DFT results

Q: What does r2SCAN on PBEsol geometries give for randomly placed In atoms on Mo sites in molybdenum (space group Im-3m, cubic) (12.0 per 100 lattice sites)?
A: The density of states at the Fermi level is 0.56 states/(eV atom).

Q: What does PBEsol + non-self-consistent spin-orbit coupling on rescaled r2SCAN geometries give for a free-standing 0.96 nm diameter [110] nanowire of zirconium trialuminide (space group I4/mmm, tetragonal) (D023 structure, 24 atoms per repeat, as Al18Zr6) (remark: functionals differ widely on its moments)?
A: The density of states at the Fermi level is 0.905 states/(eV atom).

Q: What does PBEsol on rescaled r2SCAN geometries give for a free-standing 2.32 nm thick (0001) film of vanadium disilicide (space group P6222, hexagonal) (11 atomic layers)?
A: The density of states at the Fermi level is 0.680 states/(eV atom).